Simulation summary

* trirutile lithium hexafluorogermanate(100) surface, 9.2-Å-thick slab: HSE06 hybrid DFT conduction band minimum below the vacuum level 3.83 eV
* Al3Cu2Pt3 (P4mm, no. 99): r2SCAN meta-GGA a 3.949 angstrom, unit-cell edge length c 7.326 angstrom